| Formula | Space group | Case | experiment | Method | Remark | Result |
|---|---|---|---|---|---|---|
| CdCN2 | R-3m, no. 166 | [11-20], [1-100] shear strain component = +2.4% | - | DFT (LDA) | - | lowest zone-centre optic mode frequency (negative when imaginary) 196.4 1/cm; direction-averaged optical dielectric constant 4.710; mean long-wavelength refractive index 2.170 |
| tin bromide SnBr2 | C2/m, no. 12 | -1.5% uniaxial strain parallel to [100] | unstrained SnBr2 (Pnma): band gap 3.4 eV | DFT (LDA) | - | theoretical direct gap E_g,dir 1.923 eV |
| intermetallic Ni8Sn | I4/mmm, no. 139 | (001)-plane biaxial strain: -3% | - | DFT-HSE06 | doubtful | cell volume per atom 11.6 Å^3/atom |
| Si2CGe | Fmm2 | -2.4% uniaxial strain along [001], other dimensions held | - | DFT-r2SCAN | - | average nearest-neighbor distance ⟨d_NN⟩ 1.944 angstrom; smallest first-neighbour distance of silicon 1.913 angstrom; maximum first-shell Si–neighbour separation r_max 1.913 angstrom |
| CdCrF6 | R-3 | - | - | DFT-HSE06 | without LO-TO splitting | highest phonon wavenumber at q = 0 (without LO–TO splitting) 652 1/cm |
| MgSrNF | R3m | - | - | DFT-HSE06 | - | ρ 3.195 g/cc; average nearest-neighbor distance ⟨d_NN⟩ 2.277 angstrom; lattice constant a 3.546 angstrom; avg. NN distance at the Mg site (3 neighbors) 2.149 angstrom |
| nickel gallium germanide Ni3Ga2Ge | P-3m1, no. 164 | - | - | DFT-PBEsol | - | lowest zone-centre optic mode frequency (negative when imaginary) 66.05 1/cm |
| GeS | P3m1, no. 156 | (0001)-plane biaxial strain: +2% | - | PBEsol on HSE06 bands + SOC | - | orientation-averaged electron mobility at 300 K 92.67 cm2/V·s; μ_n (∥ strain plane, avg., 300 K) 101.7 cm2/V·s; out-of-plane component of the electron mobility μ_n under in-plane strain (300 K) 74.71 cm2/V·s |